Calculated properties

DFT-r2SCAN gives N on Sb's site at the coherent twin boundary on (111) in cubic gallium(III) antimonide in F-43m (rotation-type twin, total supercell charge 0) a Bader charge on N at the site closest to the fault plane of -1.48 e, a shortest interatomic distance from N at the site adjacent to the fault plane (closest site) of 2.087 angstrom, a Q_Bader(N), far from the fault of -1.47 e, a nearest-neighbor distance of N far from the fault of 2.085 angstrom and a relaxation volume at a bulk-like site far from the fault plane of -46.9 Å^3.
DD-PBE0 on HSE06 geometries predicts that a vacancy of Al in α-Al2O3 in R-3c (charge +3, spin 2, about C1 symmetry, nucleus: Al with 6 O at 1.82 to 1.94 Å, 1.9 Å from the atom with the most spin) (remark: a lower, rearranged state exists; the state is in doubt; the ground state is unsure) has a ²⁷Al C_Q of -3.27 MHz and a net spin within the atom's Voronoi cell of -0.010 electrons.